Simulation summary

## AlN(10-10), with one OH on each top Al and one H on each top N, Al atom (bonded to 3 Cl, and to O of the surface) of intact adsorbed AlCl3, coverage 1.08 per nm²
r2SCAN on r2SCAN+rVV10 geometries results
remark: the surface is metastable, as it has a lower form; a bond of the surface opens
Q_Bader of Al (ground state): 2.42 e
QTAIM charge of Al in the presence of the core hole, including the hole's charge: 2.68 e
change in adsorbate Bader electron population from the ground state to the core-hole state (overestimates electron transfer): 0.19

## hydroxylated m-HfO2(-111) with terminal and bridging OH coverages of 2.3 and 2.3 nm⁻², Al atom (bonded to C and 2 Cl, and to 2 O of the surface) of intact adsorbed AlMeCl2, surface concentration Γ = 0.76 nm⁻²
r2SCAN on r2SCAN+rVV10 geometries results
remark: a bond of the surface opens
Q_Bader of Al (ground state): 2.41 e
QTAIM charge of Al in the presence of the core hole, including the hole's charge: 2.58 e
change in adsorbate Bader electron population from the ground state to the core-hole state (overestimates electron transfer): 0.30

## rhombohedral LaAlO3 in R-3c, F on O's site next to a vacancy of La, charge -2, atom: Al with 5 O at 1.86 to 1.91 Å and 1 F at 1.98 Å, 2.0 Å from the defect
DFT-r2SCAN results
QTAIM atomic charge of Al in the ground state: 2.52 e
Bader charge difference Δq of Al (defective minus pristine crystal): 0.00 e

## added Al atom in a-Ge2As3Se5, in charge state +1, mean value across supercells
DFT-r2SCAN results
remark: a learned potential made the glass; a saddle is unconfirmed
Bader charge of Al at the transition state of migration: 2.17 e
total magnetisation at the diffusion saddle point: 0.0 Bohr magnetons
distance from Al to its nearest atom at the transition state of migration: 2.37 Å
strain energy of the glass at the transition state of migration: 3.87 eV

## Al(111) (clean surface), surface Al atom (bonded to 7 Al, and to N and O of the adsorbate; 0.3 Å above the adsorbate-free surface's top heavy atom) beside reacted NO (split into N (on Al) and O (on Al)), surface concentration Γ = 0.91 nm⁻²
r2SCAN on r2SCAN+rVV10 geometries results
remark: other products may be lower
Q_Bader of Al (ground state): 1.54 e
QTAIM charge of Al in the presence of the core hole, including the hole's charge: 0.83 e

## (2×2) phase of fcc-site O on Ir(111) at 1/4 ML coverage, Al atom (bonded to 3 H and N) of intact adsorbed AlH3(NMe3), surface concentration Γ = 0.98 nm⁻²
r2SCAN on r2SCAN+rVV10 geometries results
remark: at best metastable, as a reacted form is lower
Q_Bader of Al (ground state): 2.20 e
QTAIM charge of Al in the presence of the core hole, including the hole's charge: 2.13 e
change in adsorbate Bader electron population from the ground state to the core-hole state (overestimates electron transfer): 0.31

## (0001) face of SiC (4H polytype) bearing one OH per uppermost Si atom, Al atom (bonded to 3 C, and to O of the surface) of intact adsorbed AlMe3, surface concentration Γ = 1.02 nm⁻²
r2SCAN on r2SCAN+rVV10 geometries results
remark: an idealized termination
Q_Bader of Al (ground state): 2.31 e
QTAIM charge of Al in the presence of the core hole, including the hole's charge: 2.38 e
change in adsorbate Bader electron population from the ground state to the core-hole state (overestimates electron transfer): 0.14

## bare GaN(10-10), Al atom (bonded to 3 Cl, and to 2 N and Ga of the surface) of intact adsorbed AlCl3, coverage 1.01 per nm²
r2SCAN on r2SCAN+rVV10 geometries results
remark: at best metastable, as a reacted form is lower
Q_Bader of Al (ground state): 2.41 e
QTAIM charge of Al in the presence of the core hole, including the hole's charge: 2.47 e
change in adsorbate Bader electron population from the ground state to the core-hole state (overestimates electron transfer): 0.46

## β-Si3N4(10-10) with 4.5 NH2 and 4.5 NH per nm², Al atom (bonded to 2 C and Cl, and to N of the surface) of intact adsorbed AlMe2Cl, coverage 0.76 per nm²
r2SCAN on r2SCAN+rVV10 geometries results
Q_Bader of Al (ground state): 2.33 e
QTAIM charge of Al in the presence of the core hole, including the hole's charge: 2.44 e
change in adsorbate Bader electron population from the ground state to the core-hole state (overestimates electron transfer): 0.20

## α-aluminum oxide in R-3c, rhombohedral, nitrogen atom occupying an oxygen lattice site adjacent to a hafnium atom occupying an aluminum lattice site (NO–HfAl), charge 0, atom: Al with 1 N at 1.84 Å and 5 O at 1.87 to 2.01 Å, 1.8 Å from the defect
DFT-r2SCAN results
QTAIM atomic charge of Al in the ground state: 2.49 e
Bader charge difference Δq of Al (defective minus pristine crystal): -0.02 e

## aluminum arsenide, hydrogen at an interstitial site adjacent to a carbon atom occupying an arsenic lattice site (H_i–C_As), charge 0, atom: Al with 1 C at 2.02 Å and 3 As at 2.48 to 2.53 Å, 2.0 Å from the defect
DFT-r2SCAN results
QTAIM atomic charge of Al in the ground state: 2.07 e
Bader charge difference Δq of Al (defective minus pristine crystal): 0.08 e

## added Al atom in a-La2Hf2O7, in charge state +1, mean value across supercells
DFT-r2SCAN results
remark: a learned potential made the glass; charge or spin leaves the guest in some cells
Bader charge of Al at the transition state of migration: 1.69 e
total magnetisation at the diffusion saddle point: 0.0 Bohr magnetons
distance from Al to its nearest atom at the transition state of migration: 1.71 Å
strain energy of the glass at the transition state of migration: 5.13 eV